Calculated properties

* clean Si(111)-2×2 with adatoms, gain peak (mostly the scissor of BH2 bonded to Si) in the infrared difference spectrum (after less before, reacting groups only, field normal to the surface, 20 cm-1 line width) of the step BH3(g) → BH2* + H* (at an adatom and the nearest rest atom (bare Si and bare Si)), computational cell 1.5 nm² in area: r2SCAN+rVV10 (remark: not checked against measurements; this method's intensities are noisy on Si and Ge, and weak ones by twofold or more; the product may have lower forms) infrared intensity gained (per cell, as that of one line of the same height) 6.0 km/mol
* α-cristobalite SiO₂(101) with a single-silanol density of 4.9 nm⁻², gain peak (mostly the O-H stretch of OH bonded to Si) in the infrared difference spectrum (after less before, reacting groups only, field normal to the surface, 20 cm-1 line width) of the step Hf-O-H* + HfCl4 → Hf-O-HfCl3* + HCl (earlier: HfCl4 binds at O-H and loses Cl as HCl, then H2O replaces the grafted group's Cl with OH, releasing HCl (three times)), computational cell 1.6 nm² in area: r2SCAN+rVV10 (remark: not checked against measurements; the product may have lower forms) infrared intensity gained (per cell, as that of one line of the same height) 11 km/mol